{"compound": "monoclinic ordered In0.8Al0.2N", "space_group": "Cm", "system": "(010) facet, 6.9 Å film", "method": "DFT (PBEsol)", "surface energy [J/m²]": 1.54}